WMo₂Se₂S₄ in P3m1, #156 | r²SCAN | ordinary index of refraction n_o (E ⊥ c): 3.782 | index of refraction for c-polarized light: 2.284
Zn₂SnSiP₄ in I-4, #82 | r²SCAN | ordinary index of refraction n_o (E ⊥ c): 3.154 | index of refraction for c-polarized light: 3.166